DFT results

Task: estimate the PBEsol result for the (010) facet of orthorhombic SnHfS₃ (tin hafnium sulfide) (Pnma) (5.5 Å film).
Answer: mean distance to the nearest neighbour 2.454 Å, distance between the film's outermost nuclei 6.099 Å and shortest distance between two atoms 2.358 Å

Q: What does rev-vdW-DF2 give for a two-dimensional crystal of orthorhombic SnGeSSe (Pmc2₁) (1 layer) (remark: doubtful)?
A: The electron affinity is 4.01 eV.

Task: estimate the rev-vdW-DF2 result for Sn-site Ga (site 3 of 3) in tetragonal PbSn₃O₄ (lead tin oxide) (P4mm) (16.7% Ga).
Answer: calculated widest gap near the Fermi level 0.380 eV and calculated gap between filled and empty levels 0.000 eV

Q: What does PBE+D3(BJ) give for a two-dimensional crystal of monoclinic BiSbTe₃ (P2/m) (2 layers)?
A: The electron affinity is 4.34 eV.

Task: estimate the SevenNet-l3i5+D3(BJ) (machine-learned potential) result for Bi2Sb2Se3S3 (Cm).
Answer: shear modulus (Hill average) 15.74 GPa, Young's modulus (Hill average) 40.62 GPa and highest zone-centre vibration of the computed cell 240.9 cm⁻¹

Task: estimate the PBE0 result for monoclinic InGa₂Al₂P₂As₃ (Pm).
Answer: calculated band gap 2.40 eV

Q: What does rSCAN give for a sheet of ScGe2SbSe5 (remark: doubtful)?
A: The ionization potential is 4.91 eV.

Task: estimate the MEAM (force field) result for the (10-10) trigonal Cr-Fe compound CrFe₂ surface (P-3m1) (6.9 Å film) (remark: doubtful).
Answer: surface energy 2.35 J/m2

Q: What does PBE give for Al-site Sn in CaF2-type PtAl₂ (1 in 16) (remark: doubtful: it includes the strain energy of another functional's geometry)?
A: The substitution energy is 0.87 eV.

Q: What does r²SCAN+D3(BJ) give for a two-dimensional crystal of tetragonal Bi₂OS₂ (P4/nmm) (1 layer)?
A: The cleavage energy is 0.62 J/m2.

Task: estimate the rVV10 result for rhombohedral AuFeCr₂Te₆ (gold iron chromium telluride) (R3).
Answer: density of states within about 0.4 eV of the Fermi level 0.660 states/eV per atom, spin polarisation near the Fermi level -17.58 % and largest spin moment on one atom 2.890 μB

Q: What does r2SCAN give for orthorhombic AuTe₂I (Pmma) (remark: doubtful: it includes the strain energy of another functional's geometry)?
A: The formation energy is -0.18 eV/atom.